| Crystal | System | Functional | Remark | Result |
|---|---|---|---|---|
| bare Ru(0001) | reaction HfCl4 → HfCl3* + Cl* at a full inhibitor layer of 1,2-ethanedithiol (bound by ethanedithiol → C2H5S2* + ½ H2; 3.2 per nm²), less one molecule per cell,, 1.57 nm² cell, gas at 10 Pa | transition-state theory on r2SCAN+rVV10 | not checked against measurements; from a constrained structure, not a true saddle; with estimated vibrations | Arrhenius activation energy of the reaction from the adsorbed state (250 °C) 0.17 eV; log10 of the prefactor of the reaction from the adsorbed state in s⁻¹ (250 °C) 13.1; log10 of the rate constant of the reaction from the adsorbed state in s⁻¹ (250 °C) 11.4; log10 of the reverse rate constant in s⁻¹ (250 °C) 9.7; log10 of the forward rate per site in s⁻¹, ignoring the reverse reaction (250 °C) 4.1 |
| W(110) (clean surface) | reaction Si(OH)(OtBu)3 → Si(OH)(OtBu)2* + OtBu* (Si(OH)(OtBu)3 = tris(tert-butoxy)(hydroxy)silane) at a full inhibitor layer of butanethiol (bound by BuSH → C4H9S* + ½ H2; 6.1 per nm²), less one molecule per cell,, 1.48 nm² cell | r2SCAN+rVV10 | not checked against measurements; a surface atom is drawn up, over an unknown barrier; from a constrained structure, not a true saddle; the reference layer relaxed to a lower form | transition-state energy (relative to the separated reactants) 6.57 eV; activation barrier (from the adsorbed state) 7.31 eV; shift of the transition-state energy by the inhibitor (inhibited less uninhibited surface, each at its best site) 8.43 eV |
| amorphous SiO2 film surface with an areal OH density of 4.1/nm² | reaction C4H7O2* + H2 → nPrCOOH + H* at a full inhibitor layer of butanoic acid (bound by nPrCOOH + OH* → C4H7O2* + H2O; 3.4 per nm²), 1.45 nm² cell | optB88-vdW//r2SCAN+rVV10 | r2SCAN+rVV10 missed its lab check on layers' densities and losses; a lower path may exist; one patch of a glass that a learned potential made; the saddle covers only part of the step; the slab has a lower form | activation barrier (from the adsorbed state) 1.61 eV; transition-state energy (relative to the separated reactants) 1.44 eV |
| bare TiN(100) | H2 adsorbed on a full inhibitor layer of butanal (bound by butanal → C4H7O* + ½ H2; 5.6 per nm²), 1.78 nm² cell | RPBE//r2SCAN+rVV10 | r2SCAN+rVV10 missed its lab check on layers' densities and losses | molecular adsorption energy (negative if bound) 0.39 eV |